Simulation summary

Task: estimate the r²SCAN+rVV10 result for the (100) half-Heusler CePdBi surface.
Answer: γ_surf 1.07 J m⁻²

Task: estimate the DFT (r2SCAN) result for the (010) Li3FeN2 surface in Ibam (remark: may be polar).
Answer: γ_surf 1.42 J m⁻²

Task: estimate the DFT (r2SCAN) result for the (33-1) InAl2As3 surface in Cc.
Answer: γ_surf 0.76 J m⁻²

Q: What does DFT-PBEsol give for the (001) Y2Sc3Rh2 surface in C2/m?
A: The γ_surf is 1.25 J m⁻².

Task: estimate the DFT (r2SCAN) result for the (011) Pr3BiO4Br4 surface in Pmm2.
Answer: γ_surf 0.58 J m⁻²

Task: estimate the DFT (r2SCAN) result for the (10-11) Ta4Ni3 surface in P6/mmm (spin polarisation off).
Answer: γ_surf 2.72 J m⁻²

Task: estimate the RPBE result for the (101) surface of KPbBi in Imm2.
Answer: γ_surf 0.15 J m⁻²

Q: What does r²SCAN+U give for the (10-12) LaCrTeO6 surface in P-31c?
A: The γ_surf is 1.16 J m⁻².

Task: estimate the r²SCAN+rVV10 result for the (001) surface of Pt2Bi5 in C2/c (remark: perhaps lowered by a distortion).
Answer: γ_surf 0.71 J m⁻²

Q: What does r²SCAN+rVV10 give for the (100) SrZrO3 surface in Pnma?
A: The γ_surf is 1.53 J m⁻².

Task: estimate the DFT (r2SCAN) result for the (301) Y3Si2 surface in P4/mbm.
Answer: γ_surf 1.32 J m⁻²

Task: estimate the r²SCAN+rVV10 result for the (0001) SnSb3 surface in R-3m.
Answer: γ_surf 0.37 J m⁻²

Q: What does r²SCAN+rVV10 give for the (121) AgInSiSe4 surface in I-4?
A: The γ_surf is 0.49 J m⁻².

Task: estimate the r²SCAN+rVV10 result for the (023) LaI3 surface in Cmcm.
Answer: γ_surf 0.22 J m⁻²

Q: What does r²SCAN+rVV10 give for the (110) Ga2SiTe surface in I-42d?
A: The γ_surf is 0.81 J m⁻².

Task: estimate the r²SCAN+rVV10 result for the (0001) surface of Rh3Cu2Sb in P-62m.
Answer: γ_surf 1.92 J m⁻²

Q: What does DFT (r2SCAN) give for the (112) V20BeSi4C7 surface in Cmm2?
A: The γ_surf is 3.05 J m⁻².

Q: What does r²SCAN+rVV10 give for the (100) Cu2SnTe2Se surface in Imm2?
A: The γ_surf is 0.48 J m⁻².

Q: What does r²SCAN+rVV10 give for the (110) surface of SiBr2Cl2 in C2/c?
A: The γ_surf is 0.09 J m⁻².

Task: estimate the DFT (r2SCAN) result for the (001) LiYI4 surface in P2/m.
Answer: γ_surf 0.02 J m⁻²

Task: estimate the DFT (r2SCAN) result for the (001) Ta3W4 surface in I4/mmm.
Answer: γ_surf 3.48 J m⁻²

Task: estimate the r²SCAN+rVV10 result for the (10-2) surface of C4S2F12 in P21/c.
Answer: γ_surf 0.12 J m⁻²

Task: estimate the DFT (r2SCAN) result for the (111) YWN2 surface in Pnma.
Answer: γ_surf 2.12 J m⁻²

Task: estimate the DFT (r2SCAN) result for the (01-12) MnFe4Ga surface in P3m1.
Answer: γ_surf 1.98 J m⁻²

Q: What does DFT (r2SCAN) give for the (0001) Fe4AlSi3 surface in R3?
A: The γ_surf is 2.30 J m⁻².

Task: estimate the DFT (r2SCAN) result for the (100) Mn15Ni16Ag surface in Fm-3m.
Answer: γ_surf 2.05 J m⁻²

Q: What does DFT (r2SCAN) give for the (320) beta-AgGaO2 surface (remark: may be polar)?
A: The γ_surf is 1.02 J m⁻².

Q: What does DFT (r2SCAN) give for the (11-20) Co3Al2Si surface in P-3m1?
A: The γ_surf is 2.09 J m⁻².

Task: estimate the r²SCAN+rVV10 result for the (001) RaSc2O2 surface in I4/mmm.
Answer: γ_surf 0.61 J m⁻²

Q: What does DFT (r2SCAN) give for the (01-11) TiNbAlC surface in P-3m1?
A: The γ_surf is 2.35 J m⁻².

Task: estimate the DFT (r2SCAN) result for the (021) Y3Ni surface in Pnma.
Answer: γ_surf 1.14 J m⁻²

Q: What does DFT (r2SCAN) give for the (102) surface of Ta4GeB in P4/mcc?
A: The γ_surf is 2.74 J m⁻².